{"compound": "WMoS3Te", "space_group": "P3m1", "system": "Cl substituting for S (site 1 of 3), 1 in 12", "method": "r2SCAN+D3(BJ)", "a [angstrom]": 3.262, "unit-cell parameter c [angstrom]": 12.81, "average of the 3 shortest interatomic distances from the doping site [angstrom]": 2.549, "ΔV_atom/V_atom [%]": 0.761}
{"compound": "Cd₄SSe₂Te", "space_group": "Pm", "method": "PBEsol", "a [angstrom]": 7.058, "b-axis length [angstrom]": 4.324, "unit-cell parameter c [angstrom]": 7.497}